Simulation summary

- tetragonal In<sub>2</sub>GaTe<sub>3</sub> (space group I4/mmm): MACE-MPA-0 (machine-learned potential) formation enthalpy -0.3 eV atom⁻¹